Hg3HfO2F6 (R-3m, No. 166) | r²SCAN+rVV10 | F 2p orbital occupancy per atom: 5.6 | band center ε_2p − E_VBM of occupied F states: -4.14 eV
Pd6InAs (P4/mmm, No. 123) | r²SCAN | Pd 4d orbital occupancy per atom: 9.3 | Pd 4d-band center vs. E_F (occupied states): -2.69 eV | In 5s orbital occupancy per atom: 1.1 | In 5s-band center vs. E_F (occupied states): -5.99 eV | In 5p orbital occupancy per atom: 1.9 | In 5p-band center vs. E_F (occupied states): -3.76 eV
alpha-Al2S3 (P61) | r²SCAN | Al 3p orbital occupancy per atom: 1.6 | S 3p orbital occupancy per atom: 4.7 | band center ε_3p − E_VBM of occupied S states: -2.19 eV
V12Al3Ge (Pmmm, No. 47) | r²SCAN | V 3d orbital occupancy per atom: 4.0 | V 3d-band center vs. E_F (occupied states): -1.49 eV | Al 3p orbital occupancy per atom: 2.6 | Al 3p-band center vs. E_F (occupied states): -2.65 eV | Ge 4s orbital occupancy per atom: 1.4 | Ge 4s-band center vs. E_F (occupied states): -9.63 eV
CaNbO4 (P-1, No. 2) | r²SCAN | Nb 4d orbital occupancy per atom: 2.5 | band center ε_4d − E_VBM of occupied Nb states: -3.85 eV | O 2p orbital occupancy per atom: 4.8 | band center ε_2p − E_VBM of occupied O states: -2.68 eV
Ba4Ir2O9 (P-3m1, No. 164) | r²SCAN | Ba 5p orbital occupancy per atom: 5.9 | Ba 5p-band center vs. E_F (occupied states): -12.23 eV | Ir 5d orbital occupancy per atom: 6.3 | Ir 5d-band center vs. E_F (occupied states): -4.68 eV | O 2p orbital occupancy per atom: 5.0 | O 2p-band center vs. E_F (occupied states): -3.55 eV
CsK5Ru2O9 (Pnma, No. 62) | r²SCAN | O 2p orbital occupancy per atom: 4.9 | band center ε_2p − E_VBM of occupied O states: -3.41 eV
BaLaMg2Ru (P4/mmm, No. 123) | r²SCAN | Ba 5p orbital occupancy per atom: 6.0 | Ba 5p-band center vs. E_F (occupied states): -14.47 eV | La 5d orbital occupancy per atom: 2.8 | La 5d-band center vs. E_F (occupied states): -1.86 eV | La 4f orbital occupancy per atom: 0.3 | La 4f-band center vs. E_F (occupied states): -1.39 eV
La4AlSbN (Cmcm) | r²SCAN+rVV10 | Sb 5s orbital occupancy per atom: 1.5 | Sb 5s-band center vs. E_F (occupied states): -9.32 eV | Sb 5p orbital occupancy per atom: 3.7 | Sb 5p-band center vs. E_F (occupied states): -2.59 eV | N 2p orbital occupancy per atom: 3.9 | N 2p-band center vs. E_F (occupied states): -3.15 eV
La2HBr3 (C2/m, No. 12) | r²SCAN+rVV10 | La 5d orbital occupancy per atom: 1.9 | band center ε_5d − E_VBM of occupied La states: -3.51 eV | La 4f orbital occupancy per atom: 0.2 | band center ε_4f − E_VBM of occupied La states: -2.81 eV | H 1s orbital occupancy per atom: 1.1 | band center ε_1s − E_VBM of occupied H states: -4.84 eV
Ni2TeO6 (P4_2/mnm, No. 136) | r²SCAN+U | O 2p orbital occupancy per atom: 5.0 | O 2p-band center vs. E_F (occupied states): -3.30 eV
Ag3CuS2 (I4_1/a, No. 88) | r²SCAN | Ag 4d orbital occupancy per atom: 9.8 | band center ε_4d − E_VBM of occupied Ag states: -3.58 eV | Cu 3d orbital occupancy per atom: 9.7 | band center ε_3d − E_VBM of occupied Cu states: -2.03 eV | S 3p orbital occupancy per atom: 4.9 | band center ε_3p − E_VBM of occupied S states: -3.19 eV